Simulation summary

single gas-phase pair of neutral I and Xe atoms, b = 0 trajectory on the lowest electronic state found, as a function of relative translational energy | scalar-relativistic r2SCAN (remark: not checked against measurements) | distance of closest approach (at 1000 eV) 0.753 Å | distance of closest approach (at 3000 eV) 0.538 Å
gas-phase reaction LaCp3 + NH3 → LaCp2(NH2) + CpH | ωB97M(2)//PBE0-D3(BJ) (remark: not checked against measurements) | reaction enthalpy at 298 K 137.7 kJ/mol
the gas-phase ion-pair formation e⁻ + TiCl3I → TiCl3⁺ + I⁻ + e⁻ | B2GP-PLYP-D3(BJ)//ωB97X-D3(BJ) (remark: not checked against measurements) | thermochemical threshold energy at 0 K 8.56 eV
elementary step *CH2NH2 → *CHNH2 + *H over Sc/Si-terminated ScSi(010) (lattice parameters ordered c < a < b) | r2SCAN+rVV10//rev-vdW-DF2 (remark: not checked against measurements) | reaction energy (each species adsorbed separately) 0.77 eV
prereaction complex for gas-phase formation of Ir(CH3O)F5 and HF from IrF6 and CH3OH by protonolysis, spin quartet | ωB97X-D3(BJ) | H-F distance (bond that the reaction forms) 1.13 Å | H-F Mayer bond order (bond that the reaction forms) 0.53
methylated amorphous SiO2 with 2.8 Si-CH3/nm² and 1.4 OH/nm² (model of SiOCH), reaction OH* + BuCCH → C6H9* + H2O (BuCCH = 1-hexyne), 1.45 nm² surface unit cell | r2SCAN+rVV10 (remark: not checked against measurements; one patch of a glass that a learned potential made; the slab may have a lower form) | reaction energy (from the separated reactants to the adsorbed products) 0.07 eV | reaction energy (from the separated reactants to the separated products) 0.32 eV | desorption energy of the gaseous product 0.25 eV
baddeleyite-type hafnium oxide, substitutional nitrogen on the oxygen site (NO), charge +2, spin 1/2, on the O site with 3 Hf at a mean 2.08 Å, about C1 symmetry, nucleus: Hf with 7 O at 2.05 to 2.27 Å, 3.1 Å from the atom with the most spin | PBEsol on HSE06 geometries (remark: the isotropic part lacks core polarization) | isotropic ¹⁷⁷Hf hyperfine coupling a 19.6 MHz | axial ¹⁷⁷Hf hyperfine coupling b (A∥ = a + 2b) 1.90 MHz
oxygen vacancy near the a-Al2O3/β-Ga2O3(-201) interface, 0.7 Å into the amorphous Al2O3 from interface 2, total charge 0, reaction: the O vacancy + H2 → 2 H on its cations | r2SCAN (remark: one path at one site in one model; only H's modes are counted; not checked against measurements) | zero-point correction to the forward barrier (with hydrogen) -0.123 eV | zero-point correction to the forward barrier (with deuterium) -0.087 eV | zero-point correction to the reverse barrier (with hydrogen) -0.100 eV | zero-point correction to the reverse barrier (with deuterium) -0.071 eV | zero-point correction to the reaction energy (with hydrogen) -0.023 eV | zero-point correction to the reaction energy (with deuterium) -0.016 eV
SiH2SiH2 adsorbed on Si-terminated tetragonal MoSi2(112) | RPBE//rev-vdW-DF2 (remark: the same calculation in rev-vdW-DF2 missed its lab check; some starts fell apart, so it may be short-lived) | formation energy (against SiH4(g) and H2(g)) -0.58 eV
orthorhombic titanium disilicide in Fddd, silicon vacancy (VSi), a < b < c | PBEsol + transition-state theory with r2SCAN vibrations (remark: the same calculation in r2SCAN missed its lab check on diffusion in compounds) | log10 of the defect's own diffusion coefficient in cm²/s at 300 °C (along a) -6.7
P-doped amorphous SiO2 (PSG) with eight Si atoms for every P atom (simulation cell Si32P4O74), reaction P-O + H2 → P-H + H-O of one molecule with one P-O bond, for the bond with the lowest-energy transition state found | r2SCAN on r2SCAN+rVV10 geometries (remark: barely checked against measurements; the glass is a bond-switching model; probably about 0.2 eV too low, to judge by coupled cluster on molecules; a higher saddle may lie on the way; the H passes by way of another atom) | activation barrier (from the molecule's lowest state beside the bond) 2.09 eV
otherwise clean 2×2 adatom reconstruction of Si(111), reaction H* + H* → H2(g) (recombinative desorption) at an adatom and the nearest rest atom (Ge-H and Ge-H), surface cell area 1.54 nm² | RPBE//r2SCAN+rVV10 (remark: not checked against measurements; includes a rearrangement after desorption) | desorption energy of the gaseous product -0.54 eV
[Al(C2H5O7P2)(H2O)4]⁰(aq), octahedral, singlet, ligand bound by 2 phosphoryl O, protonated at alcohol O and phosphoryl O; ligand, in any protonation state: 1-hydroxyethane-1,1-diphosphonate | B3LYP-D4/C-PCM with 12 explicit outer waters | mean bond length from Al to the ligand's phosphoryl O 1.873 Å | mean bond length from Al to water 1.924 Å | number of hydrogen bonds donated to the outer waters 6 | number of hydrogen bonds accepted from the outer waters 6
β-silicon nitride, substitutional gallium on the silicon site (GaSi), defects of charge -1 at 1×10²⁰ cm⁻³, no scattering by free electrons or holes, mean over crystal directions | PBEsol (partly with r2SCAN force constants) + T-matrix and Boltzmann transport (remark: the same calculation in r2SCAN missed its lab check on dopants that give free carriers; this method makes the pure crystal's conductivity far too high) | lattice thermal conductivity at 300 K (with only the defect's mass change) 106 W/(m K)
one hydrogen atom introduced into the amorphous WSi2 structure, averaged over cells | r2SCAN (remark: not checked against measurements; a cell of the glass isn't fully settled; the chain of hops may not join up in DFT; a learned potential made the glass) | zero-point correction to the activation energy of permeation (from H2 gas) 0.03 eV | zero-point correction to the activation energy of diffusion -0.02 eV
cyclo[C(CH(CH2)(CH3))CHCC(CH3)(O)CHCH]/Ru(10-15) adsorption system | rev-vdW-DF2 (remark: this method missed its lab check) | formation energy (against CH4(g), H2O(g) and H2(g)) 7.06 eV
In-Ga-Zn oxide (amorphous, 2:1:3 metal atomic ratio), In atom (bonded to 5 O; 2.66 Å from the defect) at interstitial H (charge +1; as a hydroxyl; nearest metals Ga at 2.4 Å, In at 2.6 Å, In at 2.7 Å, In at 2.8 Å and In at 3.1 Å) | r2SCAN (remark: such values missed their lab check, which had only other elements; a learned potential made the glass) | quadrupole coupling C_Q of ¹¹⁵In 143 MHz | field-gradient asymmetry η 0.50
tetragonal tungsten disilicide in I4/mmm, freestanding 0.57-nm-diameter nanowire oriented along the [100] direction, longitudinal transport at 300 K, one 6-atom W2Si4 unit per period | RPBE on rescaled r2SCAN geometries (remark: not checked against measurements; partly reconstructed from the ideal cut; very sensitive to the Fermi level) | ballistic conductance 1.18 G₀ | ballistic conductance per cross-sectional area 0.358 ×10¹⁵ S/m² | ratio to the bulk's ballistic conductance per area 2.74 | ratio to the bulk's conductivity (at the same constant relaxation time) 1.55
gas-phase conversion of MoO2F2 to MoO2(CH3O)F via protonolysis by CH3OH with release of HF | PBE0-D3(BJ)//ωB97X-D3(BJ) (remark: the same calculation in ωB97M-V missed its lab check on transition metals' reaction enthalpies) | reaction enthalpy at 298 K 2.1 kJ/mol
reaction cyclo[C(CH3)CH2CH2CHCH]* → MeCpH* + H* on Si-terminated PtSi(011) (axes b < a < c), MeCpH: 1-methylcyclopentadiene | RPBE//rev-vdW-DF2 | activation barrier from the adsorbed reactant 0.99 eV
gaseous W(CO)4(OH2), name: aquatetracarbonyltungsten | binary-encounter-Bethe (BEB) theory on Hartree-Fock orbitals with an ωB97M-V threshold (remark: not checked against measurements; Hartree-Fock's electronic state may differ from DFT's) | total electron-impact ionization cross section at 50 eV 17.1 Å² | total electron-impact ionization cross section at 70 eV 18.6 Å² | total electron-impact ionization cross section at 100 eV 18.7 Å² | total electron-impact ionization cross section at 200 eV 15.6 Å² | total electron-impact ionization cross section at 500 eV 9.59 Å² | total electron-impact ionization cross section at 1000 eV 5.93 Å²
β-Ga2O3 in C2/m, vacancy of Ga next to interstitial H, charge -1, at a 4-fold site of Ga, Cs symmetry, local vibrational mode: the highest of 2, mainly a stretch of O-H | HSE06 at r2SCAN's lattice | harmonic wavenumber 3655 cm-1
a-Al2O3 (7.2 OH/nm²), reaction [C4H9O3P]H* + Hf(NMe2)4 → [C4H9O3P]Hf(NMe2)3* + HNMe2 (Hf(NMe2)4 = tetrakis(dimethylamido)hafnium) at a full inhibitor layer of butylphosphonic acid (bound by BuPO3H2 + OH* → PC4H10O3* + H2O; 5.4 per nm²), less one molecule per cell,, A = 1.11 nm², P = 10 Pa | transition-state theory on ωB97M-V//r2SCAN+rVV10 (remark: not checked against measurements; an upper limit; one patch of a glass that a learned potential made; the reference layer relaxed to a lower form; the slab has a lower form; with estimated vibrations) | log10 of the reaction probability per collision (250 °C) 0.0
substrate-free Hf0.5Zr0.5O2 film 8 cation layers thick, cut parallel to the (100) plane of the tetragonal P42/nmc crystal, orientation referred to a 3.6 Å × 3.6 Å × 5.2 Å cell, cation planes alternately Hf and Zr, 1 surface O replaced 1:1 with NH per 37 Å² on each face | r2SCAN+rVV10 (remark: not checked against measurements; the film left that phase as it relaxed, and what it became depends on the search) | mean cation Bader charge in cation layer 1 (counted from the surface, mean of both faces) 2.58 e | mean cation Bader charge in cation layer 2 (counted from the surface, mean of both faces) 2.62 e | mean cation Bader charge in cation layer 3 (counted from the surface, mean of both faces) 2.65 e | mean cation Bader charge in cation layer 4 (counted from the surface, mean of both faces) 2.66 e